At the optB88-vdW//rev-vdW-DF2 level, the reaction CHC* → C2* + H* on Ni/Si-terminated NiSi(010) (axes b < a < c) (remark: not checked against measurements; the surface itself rearranges) shows a reaction energy for separately adsorbed reactants and products of 0.31 eV. According to PBEsol on r²SCAN geometries, an interstitial La atom in fluorinated silicate glass (SiOF) containing 7% F (net charge +3, Fermi energy at midgap, cell average over ground-state sites) (remark: not checked against measurements; the glass is a bond-switching model) has a solution energy relative to bulk La of 0.68 eV and an E$_{sol}$ vs. isolated La atom of -4.07 eV. At the RPBE//r²SCAN+rVV10 level, RuO4 adsorbed on clean Ru(0001) surface (1.01 nm² periodic slab model) (remark: not checked against measurements; a lower, reacted state exists) shows a molecular adsorption energy (negative if bound) of -2.42 eV. According to vdW-DF2, imidazole adsorbed on bare RuO2(110) (intact molecule, surface coverage 0.85 nm^-2) (remark: the same calculation in r2SCAN+rVV10 missed its lab check) has a ΔE$_{ads}$ (negative means binding) of -1.88 eV. According to ωB97X-D3(BJ), the transition state of the gas-phase ligand exchange Cu(acac)2 + SiH2Cl2 → CuH(acac) + SiHCl2OC(CH3)(CHC(CH3)(O)) (doublet path; acac: acetylacetonate) has a length of the Cu-O bond being cleaved of 2.00 Å, a Cu-O Mayer bond order (breaking bond) of 0.48, a length of the Si-H bond being cleaved of 1.58 Å, a Si-H Mayer bond order (breaking bond) of 0.57, a d(Cu–H) of the forming bond of 1.68 Å and a MBO(Cu···H) for the bond being formed of 0.40. At the B2GP-PLYP-D3(BJ)//ωB97X-D3(BJ) level, the BiCl$_2$ + Cl⁻ channel of DEA to gaseous BiCl$_3$ (remark: not checked against measurements) shows a 0 K thermochemical limit for the reaction of -0.46 eV. According to ωB97M-V/SMD//B3LYP-D4 with no outer waters, the aqueous conversion of [Cu(C4H5NO4)(H2O)3] (octahedral, doublet, ligand bound by 1 amine N and 2 carboxyl O) to [Cu(C4H5NO4)(H2O)] (square planar, doublet, ligand bound by 1 amine N and 2 carboxyl O) (balanced by liquid water; ligand, in any protonation state: iminodiacetate) (remark: not checked against measurements) has a standard Gibbs energy difference (products − reactants) at 25 °C of 2.8 kJ mol⁻¹. According to LAK ΔSCF on r²SCAN geometries, an In atom (with a share of the trapped electrons; neighbours O at 2.10, 2.12, 2.18 and 2.34 Å; nearest metal In at 2.93 Å; 1.58 Å from the defect) at an O vacancy holding one H (charge -1; as H on metal; the missing O was bonded to 2 In, 1 Ga and 1 Zn; nearest metals In at 1.6 Å, In at 2.0 Å, Zn at 2.2 Å, Ga at 3.3 Å and Ga at 3.4 Å) in a-InGaZnO$_4$ (remark: not checked against measurements; a learned potential made the glass; metals trap two of the electrons, and in HSE06 such forms are almost never as stable as charge +1; without the cell's charged background, about 0.2 eV higher per unit of positive charge) has an In 3d binding energy relative to the average for indium in the defect-free film of -0.49 eV. According to rev-vdW-DF2//r²SCAN+rVV10, the reaction Si-H* + InMe3 → Si-InMe2* + CH4 (ligand exchange on a hydrogen-ended surface) on (111) face of silicon with one hydrogen atom chemisorbed on every outermost atom (computational cell spanning 1.15 nm^2) (remark: not checked against measurements) has an adsorption energy E$_{ads}$ of the reactant (negative = exothermic) of -0.43 eV, an E(separated products) − E(separated reactants) of -1.23 eV, a reaction energy ΔE$_r$ before product desorption, referenced to the separated reactants of -1.38 eV and a gaseous product desorption energy of 0.15 eV. According to LAK + a wind-force scattering model, the jump of one solute Zr atom into a neighboring Ta vacancy in Ta [Im-3m] (2.86 Å jump with fractional vector 0.5, 0.5, 0.5) (remark: the same calculation in r2SCAN missed its lab check; its sign is often wrong in transition metals) has an electron-wind parameter K = ρZ_wind for I ∥ jump vector, counted negative when the wind drives the atom along the electron flow of 60 μΩ·cm. At the r²SCAN with semicore states level, an O atom (bonded to 1 In, 1 Ga and 2 Zn at 1.83 to 2.22 Å) in In-Ga-Zn oxide (amorphous, 1:1:2 metal atomic ratio) (sample 5, generated by quenching, no defect introduced) (remark: such values missed their lab check; a learned potential made the glass) shows a ¹⁷O QCC (C_Q) of -3.00 MHz. According to CCSD(T)//PBE0-D3(BJ), the gas-phase reaction Ti(C5Me5)(OMe)3 → Ti(C5Me5)H(OMe)2 + HCHO (remark: not checked against measurements) has an enthalpy of reaction at 298 K of 211.0 kJ mol⁻¹. At the PBE0-D3(BJ) level, gaseous Ir(EtCp)(CO)2 shows a shortest bond length from the central Ir to a ligand C atom of 1.841 Å, a d$_{max}$(Ir-C), central Ir to ligand C of 2.301 Å, an IAO atomic charge at the Ir center of 0.62 e and a Bader charge of the central Ir atom of 0.54 e. At the HISS level, amorphous Ga-Zn-O (Ga:Zn = 5:1) containing one interstitial H$_2$ molecule (remark: a learned potential made the glass; not checked against measurements) shows a SD of min. single-hop barrier over void-adjacent sites (H$_2$ → metal-bound H + OH, charge 0) of 0.28 eV and a standard deviation across sites adjoining voids of the lowest barrier height ΔE‡ for one-step relocation of H$_2$ (net charge 0) of 0.46 eV. At the PBE0-D3(BJ) level, gaseous MgCpBr shows a Mg-L bond length (L bound through C) of 2.293 Å, a Mg-L bond length (L bound through Br) of 2.336 Å, an IAO atomic charge at the Mg center of 1.65 e and a QTAIM charge on the central Mg of 1.68 e. At the rev-vdW-DF2 level, the reaction Me-amd* → CH3NC(CH3)NCH2* + H* on Al/Ir-terminated IrAl(110) (Me-amd: N,N'-dimethylacetamidinate) shows a TS C···H distance (bond cleavage) of 1.40 Å, an absolute value of the transition-state imaginary frequency, frozen slab of 720 cm-1, a net adsorbate charge at the transition state from Bader analysis of -0.80 e and a zero-point energy correction to the forward activation energy of -0.15 eV. At the a collision-limit estimate on CCSD(T)//PBE0-D3(BJ) level, the gas-phase reaction SnMe3(NEt2) → SnMe2(NEt2) + Me (remark: not checked against measurements) shows a log10 of an upper bound on the high-pressure rate constant in s⁻¹ at 200 °C of -12.4, a log10 of an upper bound on the high-pressure rate constant in s⁻¹ at 300 °C of -7.0 and a log10 of an upper bound on the high-pressure rate constant in s⁻¹ at 400 °C of -3.2. At the PBEsol ΔSCF on r²SCAN+rVV10 geometries level, a surface O atom (bonded to H, and to Cl of the adsorbate; accepting an H bond from O, donating an H bond to O; 1.4 Å above the adsorbate-free surface's top heavy atom) beside reacted ClF3 (split into ClF2HO (with OH from the slab, with no bond to the surface) and F (on Si)) on silanol-terminated SiO$_2$ (α-cristobalite, (101) face) with 4.9 single ≡Si–OH sites per nm² (coverage 0.61 × 10¹⁴ cm⁻²) (remark: its lab check passed, but had no case like this; other products may be lower) shows an E$_B$(O 1s) (adsorbate-free surface E$_{vac}$ = 0, calibrated to one experimental line) of 538.37 eV and a ΔE$_B$(O 1s) relative to the substrate line of 0.43 eV. According to r²SCAN molecular dynamics, a recoiling N atom in hexagonal aluminum nitride (AlN) [P6$_3$mc] (wurtzite phase, primary knock-on atom with 4 Al nearest neighbors, 192-atom simulation cell, T = 0 K, initial velocity along [0.11 0.08 -0.19 -1], 10° from the vector to a nearest neighbor, aimed 0.3 Å wide of the Al atom 1.9 Å ahead, one 51.4 eV recoil event) has a PKA displacement at t = 2.54 fs of 0.66 Å, a PKA displacement at t = 3.41 fs of 0.85 Å, a PKA displacement at t = 5.44 fs of 1.08 Å, a PKA displacement at t = 8.32 fs of 1.08 Å, a PKA displacement at t = 12.07 fs of 1.12 Å and a PKA displacement at t = 17.76 fs of 1.36 Å. According to RPBE on r²SCAN geometries, Ta at the Ru position in cubic ruthenium aluminide (RuAl) [Pm$\bar{3}$m] (chemical-potential range limited by precipitation of the pure elements or by vacancies forming spontaneously, without other compounds as competing phases) (remark: not checked against measurements) has a Ta impurity formation energy in the Ru-rich limit, referenced to bulk Ta of 0.59 eV and a Ta impurity formation energy in the Al-rich limit, referenced to bulk Ta of -0.68 eV. At the r²SCAN+rVV10 on rescaled r²SCAN geometries level, an O interstitial in cubic molybdenum (Mo) [Im$\bar{3}$m] (at 1 bar O$_2$, assuming no compound formation) (remark: the same calculation in r2SCAN missed its lab check on heats of solution; beyond the dilute limit, so only a formal value) shows a log₁₀ solubility of O (O/host atomic ratio) at 100 °C of 0.7, a log₁₀ solubility of O (O/host atomic ratio) at 400 °C of -1.0 and a log₁₀ solubility of O (O/host atomic ratio) at 800 °C of -1.7. At the PBE0-D3(BJ)//ωB97X-D3(BJ) level, electron-impact ion-pair formation from gas-phase Si(NCO)$_3$ yielding Si(NCO)$_2$⁺ and NCO⁻ (remark: not checked against measurements) shows a 0 K thermochemical limit for the reaction of 8.97 eV. According to transition-state theory on ωB97M-V//PBE0-D3(BJ) with Lindemann falloff, the gas-phase reaction Al(CH2CHCH2)(C2H5)2 → AlH(CH2CHCH2)(C2H5) + C2H4 (remark: this method missed its lab check on main-group rates; a bond opens before this saddle, over an unknown barrier) has an upper bound on the rate constant as log10(k/s⁻¹), 300 °C, 100 Pa N$_2$ of 0.4. At the r²SCAN + T-matrix and Boltzmann transport level, Na at the Si position in 4H-silicon carbide (polytype 4H, cubic (k) Si site, charge state -3, N$_{def}$ = 1E20 cm^-3, direction-averaged, carrier scattering of phonons omitted) (remark: this method missed its lab check on dopants that give free carriers; the defect's scattering is probably a little low) shows a lattice thermal conductivity κ$_L$ at 300 K including only the force-constant perturbation of the defect of 215 W/m-K.